Computed values

Crystal; Space group; Case; Theory; Remark; Result
m-hafnia; -; palladium substituting for hafnium (Pd_Hf), total magnetic moment 1 μB for q = -1 and 0 μB for q = -2, metastable configuration at q = -1; HISS; "a lower electronic state was found; the carrier changes its orbital on the way; from an extrapolated curve; such barriers missed their lab check, and real ones can be far lower"; ΔE_b for electron capture, q = -1 (classical, from potential energy curves along the configuration coordinate) 0.82 eV
4H-silicon carbide; -; boron interstitial (B_i), total magnetic moment 0 μB for q = +3 and 1 μB for q = +2, metastable configuration at q = +2; DD-r2SCAN; "one vibration describes it poorly; such barriers missed their lab check, and real ones can be far lower"; classical hole capture barrier at charge +2 from the configuration coordinate diagram 0.19 eV
beta-silicon nitride; No. 176; zinc substituting for silicon (Zn_Si), μ_tot(q = 0) = 2 μB, μ_tot(q = -1) = 1 μB; HSE; "from an extrapolated curve; such barriers missed their lab check, and real ones can be far lower"; "classical hole capture barrier at charge -1 from the configuration coordinate diagram 0.00 eV; E_b (Marcus), hole capture, q = -1 0.00 eV"
alpha-gallium nitride; -; vacancy on the nitrogen sublattice (V_N), μ_tot(q = +2) = 1 μB, μ_tot(q = +1) = 0 μB; DD-r2SCAN; "one charge is never the lowest (negative U); such barriers missed their lab check, and real ones can be far lower"; "ΔE_b for electron capture, q = +2 (classical, from potential energy curves along the configuration coordinate) 1.24 eV; Marcus electron-capture barrier, q = +2 1.26 eV; classical hole capture barrier at charge +1 from the configuration coordinate diagram 0.01 eV; E_b (Marcus), hole capture, q = +1 0.01 eV"
diamond cubic silicon; No. 227; scandium interstitial (Sc_i), μ_tot(q = +1) = 2 μB, μ_tot(q = 0) = 3 μB; DD-r2SCAN; "the spin is unsure; from an extrapolated curve; such barriers missed their lab check, and real ones can be far lower"; ΔE_b for electron capture, q = +1 (classical, from potential energy curves along the configuration coordinate) 0.26 eV
IGZO (InGaZnO4); No. 10; phosphorus substituting for oxygen (P_O), cations ordered, O site, first shell of 3 In + 1 Zn with mean distance 2.12 Å, m_tot = 0 μB at q = +7 and 1 μB at q = +6, metastable (not lowest-energy) state at q = +6; HISS; "it has rearranged away from the named sites; one charge is never the lowest (negative U); an unsure charge correction; from an extrapolated curve; such barriers missed their lab check, and real ones can be far lower"; "ΔE_b for electron capture, q = +7 (classical, from potential energy curves along the configuration coordinate) 0.07 eV; Marcus electron-capture barrier, q = +7 0.03 eV; E_b (Marcus), hole capture, q = +6 0.22 eV"
α-quartz silica; -; zinc substituting for silicon (Zn_Si), μ_tot(q = 0) = 0 μB, μ_tot(q = -1) = 1 μB; HISS; "a lower electronic state was found; one vibration describes it poorly; such barriers missed their lab check, and real ones can be far lower"; "ΔE_b for electron capture, q = 0 (classical, from potential energy curves along the configuration coordinate) 0.00 eV; Marcus electron-capture barrier, q = 0 0.13 eV; classical hole capture barrier at charge -1 from the configuration coordinate diagram 0.06 eV; E_b (Marcus), hole capture, q = -1 0.13 eV"
HfZrO4; Pc; Cu on Hf's site, net spin 2 μB at charge -1 and 1 μB at charge -2; HSE; "the host also self-traps holes; such barriers missed their lab check, and real ones can be far lower"; "classical hole capture barrier at charge -2 from the configuration coordinate diagram 0.07 eV; E_b (Marcus), hole capture, q = -2 0.05 eV"
bixbyite indium(III) oxide; No. 206; oxygen interstitial (O_i), μ_tot(q = -1) = 1 μB, μ_tot(q = -2) = 0 μB; r²SCAN; "one charge is never the lowest (negative U); the host also self-traps holes; from an extrapolated curve; such barriers missed their lab check, and real ones can be far lower"; classical hole capture barrier at charge -2 from the configuration coordinate diagram 0.26 eV
monoclinic ZrO2; P21/c; Si on Zr's site, net spin 1 μB at charge -1 and 0 μB at charge -2; r²SCAN; "a lower electronic state was found; one charge would lose its carrier to a band; such barriers missed their lab check, and real ones can be far lower"; "ΔE_b for electron capture, q = -1 (classical, from potential energy curves along the configuration coordinate) 0.23 eV; Marcus electron-capture barrier, q = -1 0.22 eV"
α-aluminum oxide; -; phosphorus substituting for oxygen (P_O), μ_tot(q = +7) = 0 μB, μ_tot(q = +6) = 1 μB; r²SCAN; "it has rearranged away from the named sites; one charge is never the lowest (negative U); the same atoms are lower as another defect; an unsure charge correction; from an extrapolated curve; such barriers missed their lab check, and real ones can be far lower"; ΔE_b for electron capture, q = +7 (classical, from potential energy curves along the configuration coordinate) 2.22 eV
diamond-cubic germanium; -; rhodium on a lattice site (Rh_Ge), μ_tot(q = +1) = 0 μB, μ_tot(q = 0) = 1 μB; DD-r2SCAN; "the carrier changes its orbital on the way; from an extrapolated curve; such barriers missed their lab check, and real ones can be far lower"; "ΔE_b for electron capture, q = +1 (classical, from potential energy curves along the configuration coordinate) 0.29 eV; classical hole capture barrier at charge 0 from the configuration coordinate diagram 0.05 eV"
beta-gallium(III) oxide; -; vacancy on the gallium sublattice (V_Ga), Ga site surrounded by 4 O atoms averaging 1.84 Å away, m_tot(q = 0) = 1 μB, m_tot(q = -1) = 2 μB, q = 0 not in its ground-state configuration; r²SCAN; "one charge is never the lowest (negative U); may be a broken-symmetry spin state; the host also self-traps holes; from an extrapolated curve; such barriers missed their lab check, and real ones can be far lower"; "classical hole capture barrier at charge -1 from the configuration coordinate diagram 0.03 eV; E_b (Marcus), hole capture, q = -1 0.05 eV"
wurtzite AlN; P63mc; Ge on N's site, net spin 1 μB at charge +4 and 2 μB at charge +3; DD-r2SCAN; "one charge is never the lowest (negative U); an unsure charge correction; from an extrapolated curve; such barriers missed their lab check, and real ones can be far lower"; classical hole capture barrier at charge +3 from the configuration coordinate diagram 0.01 eV